DFT results

formula; symmetry; theory; result
RbMn3O8; C2/m; r2SCAN+U; "field gradient Vzz (Rb) -5.57 ×10²¹ V/m²; field gradient's asymmetry (Rb) 0.45; quadrupole coupling size (Rb) 18.0 MHz; highest NQR line (Rb) 9.29 MHz"
Cs2Ce2MgSe6; C2/m; r2SCAN+rVV10; "field gradient Vzz (Mg) -0.124 ×10²¹ V/m²; field gradient's asymmetry (Mg) 0.69; quadrupole coupling size (Mg) 0.597 MHz; highest NQR line (Mg) 0.166 MHz"